{"compound": "cubic AlSb(110) with a rhombohedral RbTbS2(10-14) overlayer", "method": "r²SCAN+rVV10 with HSE06 band edges", "remark": "4f levels left out", "VBO (RbTbS2 − AlSb) [eV]": -1.60, "CBO (RbTbS2 − AlSb) [eV]": -0.02}
{"compound": "hexagonal BN(0001) with a rhombohedral CuAlO2(01-12) overlayer", "method": "r²SCAN+rVV10 with HSE06 band edges", "VBO (CuAlO2 − BN) [eV]": 1.02, "CBO (CuAlO2 − BN) [eV]": -1.00}
{"compound": "cubic CdTe(110) with a trigonal HfS2(0001) overlayer", "method": "r²SCAN+rVV10 with HSE06 band edges", "VBO (HfS2 − CdTe) [eV]": -1.25, "CBO (HfS2 − CdTe) [eV]": -0.70}
{"compound": "rock-salt MgO(100) with a 4H SiC(10-10) overlayer", "method": "r²SCAN+rVV10 with HSE06 band edges", "VBO (SiC − MgO) [eV]": 1.63, "CBO (SiC − MgO) [eV]": -1.92}
{"compound": "I-42d CuAlSe2(110) on P-4m2 Si3Ge(112) [diamond structure (110)]", "method": "HSE06", "remark": "not checked against measurements", "VBO (CuAlSe2 − Si3Ge) [eV]": -0.92, "CBO (CuAlSe2 − Si3Ge) [eV]": 0.54}
{"compound": "cubic GaP(110) with a cubic Si(110) overlayer", "method": "HSE06", "VBO (Si − GaP) [eV]": 0.39, "measured": "the interface of Si with GaP: valence band offset 0.8 eV (in size, photoemission)"}
{"compound": "Pm-3m BaSnO3(110) on Pnma LaScO3(001)", "method": "r²SCAN+rVV10 with HSE06 band edges", "VBO (BaSnO3 − LaScO3) [eV]": -0.47, "CBO (BaSnO3 − LaScO3) [eV]": -3.73}
{"compound": "tetragonal MgSiAs2(110) with a tetragonal AgAlS2(110) overlayer", "method": "r²SCAN+rVV10", "remark": "not checked against measurements", "VBO (AgAlS2 − MgSiAs2) [eV]": -0.92, "CBO (AgAlS2 − MgSiAs2) [eV]": 0.15}